Within r²SCAN, tetragonal (P42/nmc) Hf0.5Zr0.5O2 with La on 6.25% of the cation sites and compensating vacancies on 1.56% of the O sites (clamped to the polar phase's (111) plane at -3% biaxial strain, in its own lowest orientation, one quasi-random Hf15Zr15La2O63 cell) (remark: the same calculation in r2SCAN+rVV10 missed its lab check; the tetragonal cell is distorted, and is tetragonal only on average) is found to have an energy relative to the polar o-phase (Pca2_1) film of -56.2 meV per formula unit.
Within harmonic transition-state theory on optB88-vdW//rev-vdW-DF2, Mo(CO)(NO)* → Mo(CO)* + NO* on Mo(111) (remark: the same calculation in rev-vdW-DF2 missed its lab check on barriers; only an estimate, as no saddle converged) is found to have a log10 of the forward rate constant in s⁻¹ at 200 °C of 7.4, a log10 of the forward rate constant in s⁻¹ at 300 °C of 8.4, a log10 of the forward rate constant in s⁻¹ at 400 °C of 9.1 and a log10 of the reverse reaction rate per site in s⁻¹ at unit coverages and 300 °C of 10.3.
Within r²SCAN, interstitial P in VSi2 in P6222 is found to have a ΔV_rel, 243-site supercell of 18.5 Å^3, a minimum interatomic distance between the defect atom and Si of 2.16 angstrom and a QTAIM charge of the P defect atom of -2.48 e.
Within r²SCAN, an N vacancy near the interface of Si3N4 on the polar faces of Al0.25Ga0.75N (3.7 Å into the amorphous Si3N4 from interface 2, the N face, (000-1), of Al0.25Ga0.75N against Si3N4, at a site bonded to 3 Si, Fermi level at the VBM of Al0.25Ga0.75N, against N2 molecules) (remark: one site in one model; includes a wider rearrangement of the stack; the defect moves or rebonds away from this site; not converged with the cell's size; not checked against measurements) is found to have a formation energy, charge state +3 of -1.39 eV.
the reaction Mo((CH3)3CN)2(N(CH3)2)2(NH)* → Mo((CH3)3CN)2(HN(CH3)2)(N(CH3)2)N* on Mo/N-terminated β-Mo2N(001) was studied in harmonic transition-state theory on r2SCAN+rVV10//rev-vdW-DF2 (remark: the same calculation in rev-vdW-DF2 missed its lab check on barriers; further bonds break past the saddle), where its log10 of the forward rate constant in s⁻¹ at 200 °C equals 4.8, its log10 of the forward rate constant in s⁻¹ at 300 °C equals 6.1, its log10 of the forward rate constant in s⁻¹ at 400 °C equals 7.1 and its log10 kr (s⁻¹) for the reverse reaction at 300 °C equals 7.4.
An O atom (bonded to 2 In, 1 Ga and 1 Zn; 3.20 Å from the defect) at an O vacancy (charge 0; the missing O was bonded to 1 In, 2 Ga and 1 Zn; nearest metals Zn at 1.5 Å, Ga at 1.7 Å, Ga at 2.3 Å, In at 2.4 Å and Ga at 3.7 Å) in underdense amorphous InGaZnO4 of density 5.53 g/cm³ was studied in LAK on r2SCAN geometries (remark: such values missed their lab check; a learned potential made the glass), where its ¹⁷O NMR quadrupolar coupling parameter C_Q equals 3.88 MHz.
The reaction H* + H* → H2(g) (recombinative desorption) at the two atoms of one dimer (Si-H and Si-H) on hydrogen-passivated silicon (001) 2×1 surface with one C neighbour in the top layer, at the nearest equivalent site not bonded to the reaction site (in-plane supercell area 2.36 nm²) was studied in RPBE//r2SCAN+rVV10 (remark: not checked against measurements), where its E_rxn to fully separated products equals 1.83 eV, its reaction energy to the adsorbed products, before desorption equals 1.86 eV and its energy cost of desorbing the gaseous product from the surface equals -0.03 eV.
Within GGA-PBEsol, polar orthorhombic (Pca21) Hf0.5Zr0.5O2 with Ga on 12.5% of the cation sites and compensating vacancies on 3.12% of the O sites ((001) film at -2% biaxial strain, one quasi-random Hf14Zr14Ga4O62 cell, single domain, axis 1 the long one and 3 along the polarization as counted from fluorite) (remark: not checked against measurements) is found to have an e33 of -1.09 C/m², an e31 of -1.13 C/m², an e32 of -1.82 C/m², an e15 of -0.07 C/m² and an e24 of 0.71 C/m².
A Zn atom (bonded to 4 O; 3.91 Å from the defect) at an O vacancy holding one H (charge +1; as H on metal; the missing O was bonded to 1 In, 1 Ga and 2 Zn; nearest metals In at 2.0 Å, Zn at 2.3 Å, Zn at 2.4 Å, Ga at 2.7 Å and Zn at 3.5 Å) in amorphous In-Ga-Zn-O (In:Ga:Zn = 1:1:2) was studied in r²SCAN (remark: such values missed their lab check; a learned potential made the glass; includes a lasting rearrangement of the glass), where its C_Q (e²qQ/h) of ⁶⁷Zn equals 11.3 MHz and its η (EFG) equals 0.79.
Within RPBE//rev-vdW-DF2, the reaction cyclo[CCHCHCHCH]* → cyclo[CCCHCHCH]* + H* on Mo/Si-terminated tetragonal MoSi2(110) is found to have an activation barrier relative to the adsorbed reactant of 0.48 eV.
Within r2SCAN-D4//ωB97X-D3(BJ), gas-phase negative ion formation via e⁻ + TeHF → TeF⁻ + H (remark: not checked against measurements) is found to have a thermochemical threshold at 0 K of 0.51 eV.
A Ga atom (bonded to 4 O; 3.70 Å from the defect) at an O vacancy (charge 0; the missing O was bonded to 3 Ga; nearest metals Ga at 1.7 Å, Ga at 1.9 Å, Ga at 3.1 Å, Ga at 3.2 Å and Ga at 3.7 Å) in amorphous Ga2O3 was studied in LAK on r2SCAN geometries (remark: such values missed their lab check; a learned potential made the glass; includes a lasting rearrangement of the glass; the sign means little, as η is near 1), where its NQCC C_Q for Ga-71 equals 17.7 MHz.
Within r2SCAN-D4//ωB97X-D3(BJ), the gas-phase dissociative electron attachment e⁻ + Rh(dmae)2 → Rh(dmae) + dmae⁻ (dmae: 2-dimethylaminoethoxo) (remark: not checked against measurements; a ground state's spin is unsure) is found to have a thermochemical threshold at 0 K of 3.31 eV.
Within DD-r2SCAN + one-dimensional multiphonon theory with HSE06 coupling, interstitial Ir in wurtzite GaN in P63mc (net spin 1 μB at charge +2 and 0 μB at charge +1) (remark: one charge is never the lowest (negative U); other routes probably dominate; depends on where the coupling is taken; such values missed their lab check badly, and real capture can be far faster) is found to have a direct multiphonon-emission cross section for valence-band hole capture at 300 K, q = +1 of 9.8e-21 cm².
Within HSE, a substitutional gold impurity in Si (charge +1, spin 1, about Cs symmetry, nucleus: Si with 3 Si at 2.34 to 2.35 Å and 1 Au at 2.44 Å, 2.44 Å from the atom with the most spin) (remark: the ground state is unsure) is found to have a ∫(ρ↑ − ρ↓) dV over the atom's Voronoi cell of 0.282 electrons, a net s-electron spin within the atom's projector augmented-wave sphere of 0.012 electrons, an integrated p spin density inside the atomic PAW sphere of 0.107 electrons and an atomic d spin population ρd (PAW sphere) of 0.004 electrons.
Interstitial Ta in In4AsP3 in P-43m (an ordered alloy) was studied in r2SCAN+rVV10, where its r_min(Ta–P), charge state q = +5 equals 2.41 angstrom, its r_min(Ta–P), charge state q = +4 equals 2.42 angstrom, its r_min(Ta–P), charge state q = +3 equals 2.45 angstrom and its r_min(Ta–P), charge state q = +2 equals 2.41 angstrom.
V3B4 in Immm was studied in r2SCAN+rVV10//rev-vdW-DF2 (remark: not checked against measurements), where its heat of formation at 298 K from harmonic phonons equals -0.891 eV per atom.
The reaction SiH(NMe2)3 → SiH(NMe2)2* + NMe2* (SiH(NMe2)3 = tris(dimethylamino)silane) at a full inhibitor layer of (dimethylamino)trimethylsilane (bound by SiMe3(NMe2) → SiC5H14N* + ½ H2; 2.0 per nm²) on bare W(110) (1.48 nm² cell) was studied in optB88-vdW//r2SCAN+rVV10 (remark: not checked against measurements; other bonds change too; the inhibitors move aside, over an unknown barrier), where its reaction energy to the adsorbed products, relative to the separated reactants equals 0.68 eV.
a substitutional I impurity at a lattice site 4.6 Å beneath the (10-10) surface of Ru was studied in r2SCAN+rVV10 on rescaled rev-vdW-DF2 geometries (remark: the same calculation in rev-vdW-DF2 missed its lab check on pure metals), where its energy to replace one ruthenium atom with iodine, referred to gaseous HI less half a molecule of H2 and to solid ruthenium equals 3.96 eV.
O_i at the asymmetric 104° (2 -3 5)/(-1 0 -1) GB in NiSi (MnP type) (stability rank 80 (of 156 sites, from the most stable down) by ML interatomic potential, 0.79 solute atoms per nm² of area) was studied in GGA-PBEsol (remark: not checked against measurements; may depend on the cell's size), where its energy change on segregation from the most stable site in bulk NiSi (negative for binding) equals -0.39 eV.
V_N at a (10-10) 180° domain wall in wurtzite AlN (zigzag inversion domain boundary IDB*, +2% biaxial strain in the basal plane, charge state +1, one defect per 93 Å² of wall area) was studied in HSE06 on r2SCAN+rVV10 geometries (remark: not checked against measurements; uncorrected for its images' field, which can attract the wall), where its defect-to-DW binding energy (positive means attraction) equals 0.177 eV and its energy difference between the two domains (absolute value) equals 0.000 eV.
Within rev-vdW-DF2//r2SCAN+rVV10, the reaction P (adatom) + As (top layer) → P (top layer) + As (adatom) (an adatom's exchange into the top layer) on clean GaAs(110) (1.35 nm² cell) (remark: not checked against measurements) is found to have an energy change of the reaction of -0.22 eV.
Within PBE0-D3(BJ)//ωB97X-D3(BJ), the gas-phase dissociative ionization e⁻ + InMe2(OiPr) → InMe(OiPr) + CH3⁺ + 2 e⁻ (remark: not checked against measurements) is found to have a thermochemical threshold at 0 K of 12.51 eV.
Si on N's site in BN in F-43m was studied in r²SCAN (remark: this charge state isn't settled), where its Bader charge on Si for defect charge state q = +3 equals 2.12 e, its Bader charge on Si for defect charge state q = +2 equals 2.23 e and its Bader charge on Si for defect charge state q = +1 equals 2.41 e.
the reaction SiH2(OH)2(g) + e⁻ → SiH(OH)2⁺(g) + H(g) + 2e⁻ was studied in CCSD(T)//ωB97X-D3(BJ) (remark: not checked against measurements), where its thermochemical threshold at 0 K equals 10.87 eV.
Within r2SCAN+rVV10//rev-vdW-DF2, SiBrCl3(ads) on the mixed Si–Ti termination of C54-TiSi2(131) (unit cell edges a < b < c) (remark: the same calculation in rev-vdW-DF2 missed its lab check) is found to have a binding energy to the surface (negative if bound) of -0.92 eV and an energy of formation from HCl(g), SiH4(g), HBr(g) and H2(g) of -4.18 eV.
Within rev-vdW-DF2, Ti(N(CH3)2)2 adsorbed on N/Ti-terminated TiN(100) is found to have a minimum adsorbate–surface Ti–N distance of 1.88 angstrom, a shortest bond from adsorbate Ti to surface Ti of 2.90 angstrom, a minimum adsorbate–surface N–Ti distance of 2.33 angstrom, an intra-adsorbate Ti–N bond length of 2.07 angstrom and an intra-adsorbate C–N bond length of 1.47 angstrom.
oxygen vacancy (V_O) in amorphous indium gallium zinc oxide with In:Ga:Zn = 5:1:3 (Fermi level at the conduction band edge, relative to ½O2) was studied in HSE06 (relaxed in HSE06) (remark: a learned potential made the glass; not checked against measurements), where its σ(E_f) over sites, q = +2 equals 0.57 eV.
an unsupported (010) nanosheet comprising 12 cationic layers of orthorhombic Pca21-Hf0.5Zr0.5O2 (Ps along c, interleaved Hf and Zr atomic layers, nothing adsorbed) was studied in r2SCAN+rVV10 (remark: not checked against measurements), where its surface stress fxx (x along the 5.06 Å cell edge, tensile > 0) equals -2.28 N/m, its transverse surface stress (90° to the 5.06 Å cell axis, tensile > 0) equals 1.05 N/m and its shear surface stress along the 5.06 Å cell edge (absolute value) equals 0.08 N/m.
Sb adatom on a freestanding 1T-phase SnS2 monolayer was studied in r2SCAN+rVV10 (remark: a further charge may be stable), where its q at EF = E_VBM + Eg/2 equals 1 e.
Within scalar-relativistic r2SCAN, the H–Sn pair (neutral atoms, isolated) (lowest electronic state found, positive when Sn carries the partial positive charge) is found to have a dipole moment with the atoms 1.2 Å apart of -1.20 D, a dipole moment with the atoms 1.3 Å apart of -0.94 D and a dipole moment with the atoms 1.4 Å apart of -0.67 D.
Within HSE06 ΔSCF on r2SCAN geometries, an In atom (with a share of the trapped electrons; neighbours O at 2.08, 2.16, 2.17 and 2.57 Å; nearest metal Zn at 3.14 Å; 3.02 Å from the defect) at interstitial H (charge -1; as a hydroxyl; nearest metals Zn at 2.5 Å, Ga at 2.9 Å, In at 2.9 Å, Ga at 2.9 Å and In at 3.0 Å) in amorphous In-Ga-Zn oxide (In:Ga:Zn = 3:1:2) (remark: not checked against measurements; a learned potential made the glass; it may ionize in a larger cell; metals trap two of the electrons, and in HSE06 such forms are almost never as stable as charge +1; without the cell's charged background, about 0.2 eV higher per unit of positive charge) is found to have a XPS chemical shift ΔEb of the In 3d level relative to its mean in the defect-free film of -1.05 eV.